Simulation summary

Crystal; Space group; Functional; Result
Hf₂ZrO; Cc, monoclinic; the Boltzmann equation for a metal (on r2SCAN's electron-phonon coupling, with PBEsol's spin-orbit correction); "electron λ_mfp (300 K, r2SCAN, any SOC correction applied) 6.9 nm; phonon-limited electrical resistivity at 300 K 58.43 μΩ·cm; r2SCAN resistivity of a square wire of width 8 nm at 300 K, including any spin-orbit correction 55.2 μΩ·cm; Drude relaxation time at 300 K (r2SCAN, with any spin-orbit correction) 20.3 fs; r2SCAN electrical resistivity anisotropy ratio (max/min, including any SOC correction) 2.48; electrical resistivity due to phonon scattering at 300 K in the direction of highest conductivity (r²SCAN plus any spin-orbit coupling correction) 35.52 μΩ·cm"
Ni₃PdPt₂O₉; P3̄, trigonal; r2SCAN+U; B0 202 GPa